DFT results

Q: What does DFT (PBEsol) give for the (10-10) surface plane of GeSSc₂ [R-3m] (4.3 Å film)?
A: The specific surface energy is 1.2 J/m2.

Q: What does MACE-MPA-0 (machine-learned potential) give for the (110) surface of Sr2Pd3 [Cmce] (9.7 Å film)?
A: The specific surface energy is 0.9 J/m2.

Q: What does DFT (r2SCAN) give for the (110) surface of Te [Pm-3m] (8.9 Å film)?
A: The specific surface energy is 0.3 J/m2.

Task: estimate the r2SCAN-L result for the (110) surface plane of Pd₂RuSc₃ [P4/mmm] (9.1 Å film) (remark: doubtful: it includes the strain energy of another functional's geometry).
Answer: specific surface energy 1.5 J/m2

Task: estimate the hybrid DFT (HSE06) result for the (110) surface plane of InRhRuTi [F-43m] (8.8 Å film) (remark: doubtful: it includes the strain energy of another functional's geometry).
Answer: specific surface energy 2.2 J/m2

Task: estimate the DFT (PBEsol) result for the (100) surface of In2Ga3As2Sb3 [Imm2] (8.6 Å film).
Answer: specific surface energy 0.5 J/m2

Q: What does DFT-LDA give for the (11-20) surface plane of CNSn₂Zr₄ [P-3m1] (5.0 Å film) (remark: doubtful: it includes the strain energy of another functional's geometry)?
A: The specific surface energy is 2.0 J/m2.

Q: What does DFT (PBEsol) give for the (110) surface plane of B₂CrW [I4₁md] (6.4 Å film)?
A: The specific surface energy is 3.0 J/m2.

Task: estimate the DFT (r2SCAN) result for the (110) surface plane of Co₃In₂O₈ [C2/m] (9.9 Å film).
Answer: specific surface energy 1.4 J/m2

Q: What does rev-vdW-DF2 give for the (100) surface plane of Ge₂PbSr₂ [Cmmm] (6.0 Å film) (remark: doubtful: it includes the strain energy of another functional's geometry)?
A: The specific surface energy is 0.8 J/m2.

Task: estimate the hybrid DFT (HSE06) result for the (001) surface of AgSn2Bi [Cmcm] (4.3 Å film) (remark: doubtful: it includes the strain energy of another functional's geometry).
Answer: specific surface energy 0.4 J/m2

Task: estimate the DFT (r2SCAN) result for the (100) surface of Sr2Pd [I4/mcm] (14.9 Å film).
Answer: specific surface energy 0.4 J/m2

Task: estimate the optB88-vdW result for the (110) surface plane of Cu₂LiSi [Fm-3m] (6.0 Å film) (remark: doubtful: it includes the strain energy of another functional's geometry).
Answer: specific surface energy 1.3 J/m2

Q: What does hybrid DFT (HSE06) give for the (101) surface of scheelite-type ScVO4 [I41/a] (4.4 Å film)?
A: The specific surface energy is 0.4 J/m2.

Task: estimate the DFT (r2SCAN) result for the (110) surface of Fe2CoPt2Ni [P4mm] (3.7 Å film).
Answer: specific surface energy 2.2 J/m2

Task: estimate the r2SCAN+rVV10 result for the (001) surface of K2IrBr6 [C2/m] (17.8 Å film) (remark: doubtful: it includes the strain energy of another functional's geometry).
Answer: specific surface energy 0.2 J/m2

Q: What does DFT (PBEsol) give for the (111) surface plane of Al₂BIr₆ [Fm-3m] (18.1 Å film)?
A: The specific surface energy is 2.5 J/m2.

Task: estimate the DFT (r2SCAN) result for the (110) surface plane of InNb₅ [P4/mmm] (9.6 Å film).
Answer: specific surface energy 2.0 J/m2

Task: estimate the DFT (r2SCAN) result for the (110) surface of Ta2MoGa [P4/mmm] (9.4 Å film).
Answer: specific surface energy 2.1 J/m2

Q: What does DFT (PBEsol) give for the (010) surface plane of S₆Sn₅ [C2/m] (5.6 Å film)?
A: The specific surface energy is 0.7 J/m2.

Q: What does DFT-LDA give for the (110) surface plane of TiZn₅Zr₄ [P4/mmm] (9.2 Å film) (remark: doubtful: it includes the strain energy of another functional's geometry)?
A: The specific surface energy is 2.0 J/m2.

Q: What does HSE12s give for the (110) surface of TiW2 [I4/mmm] (11.1 Å film) (remark: doubtful: it includes the strain energy of another functional's geometry)?
A: The specific surface energy is 2.9 J/m2.

Task: estimate the DFT (PBEsol) result for the (10-10) surface plane of CaSb [P6₃/mmc] (12.3 Å film) (remark: doubtful: the cells may differ in a second way, such as a distortion that only some of them made, so their differences needn't come from the stated change).
Answer: specific surface energy 0.5 J/m2

Q: What does TM give for the (010) surface of Pt2Cu [Cmcm] (11.5 Å film) (remark: doubtful: it includes the strain energy of another functional's geometry)?
A: The specific surface energy is 2.7 J/m2.

Task: estimate the DFT-LDA result for the (11-20) surface of MgYNi2Si2 [P-3m1] (8.1 Å film) (remark: doubtful: it includes the strain energy of another functional's geometry).
Answer: specific surface energy 1.7 J/m2

Task: estimate the DFT (PBEsol) result for the (010) surface of IrTe5 [C2/m] (10.2 Å film).
Answer: specific surface energy 0.6 J/m2

Q: What does HSE03 give for the (010) surface plane of Pb₄SSnTe₄ [Cm] (4.6 Å film) (remark: doubtful: it includes the strain energy of another functional's geometry)?
A: The specific surface energy is 0.1 J/m2.

Task: estimate the HISS result for the (11-20) surface plane of AsMn₂Sb [P-6m2] (7.5 Å film) (remark: doubtful: it includes the strain energy of another functional's geometry).
Answer: specific surface energy 0.8 J/m2

Q: What does optPBE-vdW give for the (100) surface plane of Ni₂Pu₂Sn [P4/mbm] (3.5 Å film) (remark: not the ground state; doubtful: it includes the strain energy of another functional's geometry)?
A: The specific surface energy is 1.3 J/m2.

Task: estimate the DFT (PBEsol) result for the (001) surface plane of Cu₅PtZn₆ [Immm] (11.5 Å film).
Answer: specific surface energy 1.6 J/m2

Q: What does HISS+SOC give for the (010) surface of cotunnite HfO2 [Pnma] (6.6 Å film) (remark: doubtful: it includes the strain energy of another functional's geometry)?
A: The specific surface energy is 0.9 J/m2.

Q: What does DFT (r2SCAN) give for the (110) surface plane of InRuSc₂ [P4/mmm] (9.2 Å film)?
A: The specific surface energy is 1.6 J/m2.